First-principles data

non-crystalline In-Sn-Zn-O (cation ratio In:Sn:Zn = 34:34:32); r²SCAN+rVV10 (remark: a learned potential made the glass; this method failed its lab check; its conductivities tend to be low); kAF (T = 300 K): 0.791 W m-1 K-1; thermal diffusivity (300 K): 0.307 mm²/s
amorphous Ni₇Si₃ alloy; r2SCAN meta-GGA (remark: a learned potential made the glass); Kubo-Greenwood dc resistivity at room temperature: 120 μΩ-cm
amorphous Si68C22O10 at 2.239 g/cm³; r²SCAN+rVV10 (remark: a learned potential made the glass); cell pressure: -6.2 GPa
amorphous Al72B28 oxynitride with 36% N; r2SCAN meta-GGA (remark: a learned potential made the glass); static dielectric constant ε0: 8.057
amorphous FeTaB alloy (atomic ratio Fe:Ta:B = 65:17:18); r2SCAN meta-GGA (remark: a learned potential made the glass); material density: 9.790 g/cm³; mean coordination number (MCN): 12.085; mean nearest-neighbour bond distance: 2.553 angstrom; E_form: 0.032 eV atom⁻¹
amorphous FeHfB alloy (atomic ratio Fe:Hf:B = 57:18:25); r2SCAN meta-GGA (remark: a learned potential made the glass); harmonic heat capacity at 100 K: 0.172 J/(g K); harmonic heat capacity at 150 K: 0.236 J/(g K); harmonic heat capacity at 200 K: 0.275 J/(g K); harmonic heat capacity at 250 K: 0.300 J/(g K); harmonic heat capacity at room temperature: 0.317 J/(g K); harmonic heat capacity at 400 K: 0.337 J/(g K)
amorphous FeCoB alloy (atomic ratio Fe:Co:B = 44:36:20); r2SCAN meta-GGA (remark: a learned potential made the glass); harmonic heat capacity at 500 K: 0.490 J/(g K); harmonic heat capacity at 600 K: 0.499 J/(g K)
amorphous Fe61B29Ti10; r2SCAN meta-GGA (remark: a learned potential made the glass; this method failed its lab check); phononic thermal conductivity kph at room temperature: 0.84 W m-1 K-1
a-Si₃₀.₇Ge₂.₇O₆₆.₇; r²SCAN+rVV10 (remark: a learned potential made the glass; the cells have voids); Cahill–Pohl κ_min at room temperature: 1.0 W m-1 K-1; Cahill-Pohl lower limit to the thermal conductivity at high T: 1.2 W m-1 K-1; longitudinal elastic wave speed: 5.88 km s⁻¹; transverse speed of sound: 3.56 km s⁻¹
a-GeSbTe (atomic ratio Ge:Sb:Te = 26:43:31); r²SCAN+rVV10 (remark: a learned potential made the glass; this method failed its lab check; its conductivities tend to be low); Allen-Feldman thermal conductivity at 600 K: 0.167 W m-1 K-1
an amorphous solid of 80.0% TeO2, 20.0% Li2O by moles; r²SCAN+rVV10 (remark: a learned potential made the glass); harmonic heat capacity at 500 K: 0.504 J/(g K); harmonic heat capacity at 600 K: 0.519 J/(g K)
a-Ta₂₁.₂Si₆.₄La₂.₇O₆₉.₇; r2SCAN meta-GGA (remark: a learned potential made the glass); static dielectric constant ε0: 15.413